When the (010) surface of PbGe2F6 [C2/m] (13.9 Å film) is calculated with HISS+SOC, the ionization energy is 6.8 eV.
When C2 Cu1 K1 [P4/mmm, tetragonal] is calculated with v2-sregTM, the reciprocal of the direction-averaged inverse hole effective mass is 1.125 m0.
When YPd2Sb [P63/mmc] is calculated with HSE, the DOS within ~0.2 eV of EF is 0.452 states/eV per atom.
When a neutral vacancy on the Y sublattice in scheelite LiYF4 (simulation box of 24 atoms) is calculated with GGA-PBEsol (remark: doubtful: the cell, or its vacuum, may be too small for this result), the computed widest DOS gap near the Fermi level EF is 7.197 eV and the computed ε(lowest unoccupied) − ε(highest occupied) is 0.000 eV. In the lab, undoped LiYF4 (scheelite, I41/a) shows a band gap of 10.3 eV (single crystal).
When Ba1 Ca1 O6 Zn4 [C2/m, monoclinic] is calculated with r²SCAN, the formation energy from the elements is -2.0 eV/atom.
We ran rMS-RPBEl on the (001) surface of PtSbTe [P213] (6.5 Å film) (remark: doubtful: it includes the strain energy of another functional's geometry) and found that its surface energy σ is 0.5 J/m².
When In4 Pd1 Pt1 Zr2 [P4/mmm, tetragonal] is calculated with GGA-PBEsol, the DOS within ~0.4 eV of EF is 0.457 states/eV per atom and the formation energy referenced to the P4/mmm phases of ZrPdIn2 and ZrPtIn2 is -5.954 meV atom⁻¹.
We ran r²SCAN on Al1 N1 Ni1 O1 [P4/nmm, tetragonal] and found that its V/N is 10 A^3/atom.
When As1 Sb7 [Fmm2, orthorhombic] is calculated with rev-vdW-DF2 (remark: doubtful), the DOS within ~0.4 eV of EF is 0.202 states/eV per atom.
We ran HSE on Mg1 N1 Y2 [P63/mmc, hexagonal] and found that its DOS within ~0.4 eV of EF is 0.727 states/eV per atom.
We ran vdW-DF3-opt1 on a neutral vacancy on the Ru sublattice in P1 Ru1 Y1 [P-62m, hexagonal] (relative to the pure elements, supercell of 27 atoms) (remark: doubtful: it includes the strain energy of another functional's geometry) and found that its defect formation energy is 1.0 eV.
When In substituting for Sn (site 1 of 4) in Sn4GeS4Se [Cm] (1 in 12) is calculated with DFT-LDA (remark: doubtful), the total spin moment ms of the cell is 0.120 μB and the maximum local spin moment is 0.022 μB.